At the PET-OMat-S+D3(BJ) (machine-learned potential) level, Ga<sub>8</sub>Se<sub>7</sub>Te in P3m1 (ε<sub>biax</sub> = -1.6% in the (0001) plane) shows a V/N of 24.6 Å3/atom.
At the LDA level, GaInO<sub>2</sub> in R3m shows a V/N of 15.3 Å3/atom.
According to GLLB-SC, AsGa<sub>3</sub>PSb in Imm2 has a harmonic average of the effective mass of holes over crystal directions of 0.114 m0.
According to PBEsol, Mn<sub>3</sub>Sn<sub>2</sub>V<sub>3</sub> in P-6m2 (ε<sub>biax</sub> = +1.6% in the (0001) plane, all other strains zero) has an average DOS within approximately ±0.2 eV of the Fermi level of 0.914 states/eV per atom, a spin polarization near the Fermi level of 14.73 %, a largest local spin magnetic moment μ<sub>spin</sub> of 1.468 μB, an elastic strain energy of 6.896 meV/atom and an average in-plane normal stress (+ tensile, − compressive) of 4.765 GPa.
At the PBE level, B<sub>4</sub>N<sub>3</sub>P in P-43m shows an electron band mass of 0.35 m0.
According to PBE, MnGeS2 in C2/m has a V/N of 18.6 Å3/atom.
At the PBE level, Al3PAsSb in P3m1 shows a lowest zone-center optical phonon frequency (negative if imaginary) of 54.81 1/cm.
At the SevenNet-l3i5 (machine-learned potential) level, Pt3PdSi4 in Pm shows a lowest zone-center optical phonon frequency (negative if imaginary) of -34.72 1/cm.